optB88-vdW on rev-vdW-DF2 geometries gives an ordered monolayer of the carboxylic acid C7H5F9O2 (R-COOH → RCOO* + H*, R = 1H,1H,2H,2H-perfluorohexyl, H* on a surface anion) on uncovered (10-10) surface of hexagonal wurtzite-type ZnO (remark: this kind of calculation missed its lab check) a molecular areal density of lowest energy per molecule (candidates 1.99, 2.39 and 2.98) of 1.99 molecules/nm².

BEEF-vdW on rev-vdW-DF2 geometries predicts that an ordered monolayer of the carboxylic acid C5H10O2 (R-COOH → RCOO* + ½ H2, R = butyl) on adsorbate-free Ni(111) surface (remark: this kind of calculation missed its lab check) has a molecular areal density of lowest energy per molecule (candidates 3.85, 4.81 and 5.5) of 4.81 molecules/nm².